First-principles data

formula  space group  method  result
OsCuC5N6O  I4mm  r2SCAN meta-GGA  crystallographic density Dx 2.313 g/cm³; mean nearest-neighbour (NN) spacing 1.261 angstrom; lattice parameter a 7.285 angstrom; c lattice constant 11.20 angstrom; average distance from the Os site to its first coordination shell 1.784 angstrom
intermetallic Sc2Au2Cd3  C2/m  r2SCAN meta-GGA  crystallographic density Dx 9.444 g/cm³; mean nearest-neighbour (NN) spacing 2.799 angstrom; lattice parameter a 8.338 angstrom; unit cell dimension b 4.809 angstrom; c lattice constant 7.714 angstrom; lattice angle β of the conventional cell 111.0 °